{"compound": "Cu2FeI4", "space_group": "I-4", "method": "r2SCAN+rVV10", "net magnetic moment μ [μB/atom]": 0.00}